Computed values

hexagonal Laves phase V₂Zr(101̄0) surface, slab thickness = 13.4 Å
functional: SevenNet-l3i5 (machine-learned potential)
surface energy per unit area: 1.84 J/m^2

tetragonal Zn₅Zr₄Hf(110) surface in P4/mmm, no. 123, slab thickness = 7.0 Å
functional: DFT-HSE06
remark: doubtful: it includes the strain energy of another functional's geometry
surface energy per unit area: 1.87 J/m^2

Nb4WGe3 in I4/mcm, (100) surface, 10.0 Å film
functional: vdW-DF2
remark: doubtful: it includes the strain energy of another functional's geometry
surface energy per unit area: 1.80 J/m^2

TiRuRhZn in F-43m, (110) surface, 6.4 Å film
functional: DFT-PBEsol
surface energy per unit area: 2.26 J/m^2

tetragonal ZnRu₂Y₃(110) surface in P4/mmm, no. 123, slab thickness = 7.2 Å
functional: BEEF-vdW
remark: doubtful: it includes the strain energy of another functional's geometry
surface energy per unit area: 1.40 J/m^2

hexagonal GaTi₄C₂S(112̄0) surface in P6̄m2, no. 187, slab thickness = 6.2 Å
functional: PET-OMAD-S (machine-learned potential)
surface energy per unit area: 2.46 J/m^2

tetragonal LiCsI₂(001) surface in P4/nmm, no. 129, slab thickness = 10.5 Å
functional: DFT-PBEsol
surface energy per unit area: 0.07 J/m^2

orthorhombic NiLaGe₂(010) surface in Pnma, no. 62, slab thickness = 10.5 Å
functional: DFT-r2SCAN
surface energy per unit area: 1.12 J/m^2

tetragonal NiLaBN(100) surface in P4/nmm, no. 129, slab thickness = 7.4 Å
functional: WC
remark: doubtful: it includes the strain energy of another functional's geometry
surface energy per unit area: 1.90 J/m^2

NpO2 in Fm-3m, (110) surface, 5.6 Å film
functional: PBEsol+U
remark: doubtful: it includes the strain energy of another functional's geometry
surface energy per unit area: 1.58 J/m^2

tetragonal Ta₅Ti₂(100) surface in I4/mmm, no. 139, slab thickness = 6.5 Å
functional: SevenNet-l3i5 (machine-learned potential)
surface energy per unit area: 1.99 J/m^2

orthorhombic CuZrLa(001) surface in Cmcm, no. 63, slab thickness = 7.4 Å
functional: BLYP
remark: doubtful: it includes the strain energy of another functional's geometry
surface energy per unit area: 1.00 J/m^2

wurtzite-derived Mg₂SbN₃(100) surface in Cmc2₁, no. 36, slab thickness = 10.3 Å
functional: DFT-r2SCAN
surface energy per unit area: 1.41 J/m^2

orthorhombic LaSeCl(100) surface in Pnma, no. 62, slab thickness = 7.5 Å
functional: SevenNet-l3i5 (machine-learned potential)
surface energy per unit area: 0.57 J/m^2

orthorhombic SnCaO₃(110) surface in Cmcm, no. 63, slab thickness = 9.0 Å
functional: DFT-r2SCAN
surface energy per unit area: 1.69 J/m^2

orthorhombic InSc₂N₃(010) surface in Pmmn, no. 59, slab thickness = 9.1 Å
functional: DFT-PBEsol
surface energy per unit area: 1.13 J/m^2